HSE06 on r²SCAN geometries predicts that an O atom (bonded to 2 Ga and 1 Zn; 2.49 Å from the defect) at an O vacancy (charge +2; the missing O was bonded to 2 Ga and 2 Zn; nearest metals Zn at 2.1 Å, Ga at 2.3 Å, Ga at 2.4 Å, Zn at 2.4 Å and Ga at 2.9 Å) in low-density a-InGaZnO4 (ρ = 5.53 g/cm³) (remark: such values missed their lab check; a learned potential made the glass) has an oxygen-17 quadrupolar coupling C_Q of 6.03 MHz. r2SCAN predicts that an O atom (bonded to 2 In and 2 Zn; 3.36 Å from the defect) at an O vacancy (charge 0; the missing O was bonded to 3 In; nearest metals In at 1.3 Å, In at 1.9 Å, In at 2.6 Å, In at 3.6 Å and Zn at 3.8 Å) in amorphous In-Ga-Zn oxide (In:Ga:Zn = 3:1:2) (remark: such values missed their lab check; a learned potential made the glass) has an oxygen-17 quadrupolar coupling C_Q of 1.91 MHz and an electric field gradient asymmetry parameter of 0.55. LAK on r²SCAN geometries gives an O atom (bonded to 3 Ga; 3.12 Å from the defect) at an O vacancy holding one H (charge +1; as H on metal; the missing O was bonded to 3 Ga; nearest metals Ga at 1.8 Å, Ga at 2.0 Å, Ga at 2.3 Å, Ga at 3.3 Å and Zn at 3.4 Å) in amorphous Ga-Zn oxide (Ga:Zn = 2:1) (remark: such values missed their lab check; a learned potential made the glass) an oxygen-17 quadrupolar coupling C_Q of 5.37 MHz. LAK on r²SCAN geometries predicts that an O atom (bonded to 3 In and 1 Zn; 3.63 Å from the defect) at interstitial H (charge -1; as H on metal; nearest metals Zn at 1.8 Å, In at 1.9 Å, Zn at 2.0 Å, Zn at 3.0 Å and In at 3.1 Å) in a-InZnO (In:Zn = 1:1) (remark: such values missed their lab check; a learned potential made the glass; it may ionize in a larger cell; usually not the lowest form at this charge) has an oxygen-17 quadrupolar coupling C_Q of 1.74 MHz.